Task: estimate the DFT (PBEsol) result for LaHf2Zn3In6 [C2/m] (remark: doubtful).
Answer: ΔH<sub>mix</sub> relative to HfZnIn<sub>2</sub> (P4/mmm) and LaZnIn<sub>2</sub> (P4/mmm) 8.994 meV atom⁻¹